With r2SCAN+rVV10, we obtain for a film of SrRuO3(101) (Pnma) on MgS(100) (Fm-3m) a minimum distance across the interface d_min of 2.02 Å and an interfacial dipole of 0.182 eV.
Calculations on a film of CoCr2O4(110) (Fd-3m) on Ba3Nb2O8(01-12) (R-3m) with r2SCAN+rVV10 yield a work of interfacial separation of 1.79 J/m2, a minimum distance across the interface d_min of 1.97 Å and an interfacial dipole of 1.41 eV.